{"compound": "Ni2S2Tl(101) surface", "space_group": "I4/mmm, tetragonal", "system": "film thickness 10.7 Å", "method": "LDA", "average DOS within approximately ±0.2 eV of the Fermi level [states/eV per atom]": 0.907}
{"compound": "tetragonal zirconia(100) surface", "system": "film thickness 8.9 Å", "method": "PBE", "ionization energy [eV]": 5.02}
{"compound": "Ge2NiPt(010) surface", "space_group": "P2_1/c, monoclinic", "system": "film thickness 11.9 Å", "method": "PBEsol", "average nearest-neighbor distance [Å]": 2.384, "film thickness t from the outermost nuclear positions [Å]": 10.89, "min. internuclear distance [Å]": 2.285}
{"compound": "Sc3AlIn2N6", "space_group": "P31m", "system": "neutral Al-on-In antisite, 36-atom cell, from the pure elements", "method": "PBEsol", "E_form [eV]": -2.41}